Computed values

## NbFeIrAl (F-43m, cubic)
DFT-PBEsol results
cell volume per atom: 13.9 A^3/atom

## BaAuPb6 (P4/mmm)
PET-OMAD-S (machine-learned potential) results
cell volume per atom: 32.5 A^3/atom

## Cd2Al3InO8 (R-3m, rhombohedral)
MACE-MPA-0 (machine-learned potential) results
cell volume per atom: 11.6 A^3/atom

## Mg2Zn2S3Se (Amm2, orthorhombic)
rSCAN results
cell volume per atom: 21.8 A^3/atom